Computed values

Formula, Space group, Method, Remark, Result
Ge5C3, P-43m, DFT (PBEsol), -, elastic constant C11 233.1 GPa; elastic constant C12 88.63 GPa
MnRuPt4Al2, R-3m, PET-OMat-S (machine-learned potential), -, elastic constant C11 247.4 GPa; elastic constant C12 200.7 GPa; elastic constant C13 129.1 GPa; elastic constant C33 193.5 GPa; elastic constant C44 14.71 GPa
BaZnF2Cl2, R-3m, PET-MAD-S 1.6+D3(BJ) (machine-learned potential), -, elastic constant C11 -45.21 GPa; elastic constant C12 102.5 GPa; elastic constant C13 22.37 GPa; elastic constant C33 27.18 GPa; elastic constant C44 -8.02 GPa
Ta-Cu compound TaCu, P63/mmc, PET-OMat-S (machine-learned potential), -, elastic constant C11 177.8 GPa; elastic constant C12 200.7 GPa; elastic constant C13 121.7 GPa; elastic constant C33 236.3 GPa; elastic constant C44 56.58 GPa
Zr3Si5C8, P3m1, SevenNet-l3i5 (machine-learned potential), -, elastic constant C11 279.4 GPa; elastic constant C12 99.53 GPa; elastic constant C13 70.47 GPa; elastic constant C33 260.7 GPa; elastic constant C44 0.48 GPa
zinc tin oxide ZnSnO2, P4mm, PBEsol+D3, doubtful: the cell is unstable against strain in DFT, elastic constant C11 114.1 GPa; elastic constant C12 114.2 GPa; elastic constant C13 36.14 GPa; elastic constant C33 44.41 GPa; elastic constant C44 10.42 GPa
Sr-Ga compound Sr3Ga, Fm-3m, SevenNet-l3i5 (machine-learned potential), -, elastic constant C11 15.58 GPa; elastic constant C12 16.32 GPa; elastic constant C44 2.41 GPa
Ta, Fm-3m, PET-OMat-S (machine-learned potential), doubtful: the cell is unstable against strain in DFT, elastic constant C11 49.51 GPa; elastic constant C12 213.1 GPa; elastic constant C44 25.32 GPa